Compound & Symmetry & Theory & Remark & Formation energy [eV/atom] \\
\hline
Ta$_4$SnC$_2$Se & P$\bar{6}$m2 & SevenNet-0 (machine-learned potential) & - & -0.57 \\
LuScCu2Si2 & P-6m2 & GAM & doubtful: it includes the strain energy of another functional's geometry & -0.45 \\
HfZrIr2Co2Tl2 & P-4m2 & MACE-MPA-0 (machine-learned potential) & - & -0.19 \\
LiBa$_2$CuAs$_2$ & P$\bar{6}$m2 & N12 & - & -0.72 \\
Ir$_3$AgCu$_2$ & P3m1 & r2SCAN+rVV10 & doubtful: it includes the strain energy of another functional's geometry & 0.16 \\
SrRuFeO$_6$ & P$\bar{3}$1m & PBEsol & not the ground state & -1.57 \\
In$_7$Bi$_2$ & P$\bar{3}$1m & HSE06 & doubtful: it includes the strain energy of another functional's geometry & 0.04 \\
Ti$_3$MoCo$_2$Si$_3$ & Amm2 & r2SCAN & - & -0.71 \\
Cu$_3$IrIn$_8$ & Pm$\bar{3}$m & HSE06 & - & -0.11 \\
PdPt$_2$BiTe & P2$_1$/m & SCAN & doubtful: it includes the strain energy of another functional's geometry & -0.17 \\
BaAuZn$_2$Ge & I4mm & PBEsol & - & -0.47 \\
ScHf$_3$C$_2$Se$_2$ & P3m1 & mBEEF & - & -1.24 \\